DFT results

* rock-salt sodium bromide in Fm-3m, No. 225, biaxial ε_∥ = -0.5%, (110) plane: DFT (LDA) electron effective mass 0.30 m_e
* vacancy-ordered double perovskite cesium hexachlorostannate, at a pressure of 4.5 GPa: DFT-PBEsol electron effective mass 0.37 m_e
* wurtzite aluminum antimonide: DFT-PBEsol electron effective mass 0.15 m_e [experimental value: AlSb (F-43m): electron mass = 0.3 m_e (mean value)]
* germanium carbide in R-3m, No. 166, uniaxial strain ε = +2.4% along [0001]: DFT (LDA) (remark: doubtful: the gap is so narrow that the bands may be inverted) electron effective mass 0.29 m_e